Simulation summary

Within PET-MAD-S 1.6 (machine-learned potential), Hf4 Pd1 Pt1 (P4/mmm, #123) is found to have a G$_H$ of 46.03 GPa, a modulus of elasticity (Hill average) of 123.3 GPa, a C$_{11}$ of 181.0 GPa, a C$_{12}$ of 112.2 GPa, a C$_{13}$ of 110.7 GPa and a C$_{33}$ of 137.1 GPa.
CsScGeBr6 (P312) was studied in AM05, where its average electronic part of the relative permittivity equals 3.545, its polarization-averaged long-wavelength refractive index equals 1.883 and its optical birefringence (extraordinary minus ordinary) equals -0.303.